With TASK, we obtain for interstitial C near the interface of nitrided SiO2 on the polar faces of 4H-SiC (0.6 Å into the amorphous SiO2 from interface 2, the C face, (000-1), of 4H-SiC against nitrided SiO2, bonded to 1 N + 1 O + 1 Si at charge +2, bonded to 1 N + 1 O + 2 Si at charge -2) (remark: one site in one model; includes a wider rearrangement of the stack; the same calculation in HSE06 missed its lab check) a defect effective U parameter centered on charge state -1 of 0.59 eV.